Computed values

formula	space group	case	functional	result
zirconium osmium silicide (Zr<sub>2</sub>OsSi<sub>2</sub>)	C2/m, monoclinic	on the lattice of Zr2FeSi2	r²SCAN	density of states within about 0.2 eV of the Fermi level 0.399 states/eV per atom; shear modulus (Hill average) 118.2 GPa; Young's modulus (Hill average) 302.9 GPa; Poisson's ratio (Hill average) 0.281; longitudinal speed of sound in a polycrystal 6.601 km/s; transverse speed of sound in a polycrystal 3.644 km/s
Ca-Cd compound Ca<sub>5</sub>Cd	C2/m, monoclinic	-	r²SCAN	density of states within about 0.2 eV of the Fermi level 0.959 states/eV per atom; shear modulus (Hill average) 7.06 GPa; Young's modulus (Hill average) 18.48 GPa; Poisson's ratio (Hill average) 0.308; longitudinal speed of sound in a polycrystal 3.344 km/s; transverse speed of sound in a polycrystal 1.762 km/s
Nb-Ru-Co-Ga compound NbRuCoGa	F-43m, cubic	on the lattice of NbRuCoAl	r²SCAN	density of states within about 0.2 eV of the Fermi level 0.384 states/eV per atom; mean Fermi velocity 3.435 10⁵ m/s; spin polarisation near the Fermi level 96.78 %; shear modulus (Hill average) 77.95 GPa; Young's modulus (Hill average) 208.9 GPa; elastic constant C11 277.7 GPa
Li-Au-Zn compound Li<sub>3</sub>AuZn	C2/c, monoclinic	on the lattice of Pd3AuZn	HSE	density of states within about 0.2 eV of the Fermi level 0.294 states/eV per atom